Formula	Space group	Theory	Result
Zr6Rh7Ga16	Fm-3m	r2SCAN	plasma energy 2.27 eV; rms Fermi velocity ⟨v_F²⟩^(1/2) 2.36 ×10⁵ m/s; ρ_0 × λ 24.4 ×10⁻¹⁶ Ω m²
FeNi2Rh5	I4/mmm	r2SCAN	plasma energy 5.11 eV; rms Fermi velocity ⟨v_F²⟩^(1/2) 3.67 ×10⁵ m/s; ρ_0 × λ 7.82 ×10⁻¹⁶ Ω m²; lowest free-carrier plasma energy 4.75 eV; maximum plasma energy ħω_p 5.29 eV; product of bulk resistivity and mean free path (ρ_0λ) along the optimal axis 7.37 ×10⁻¹⁶ Ω m²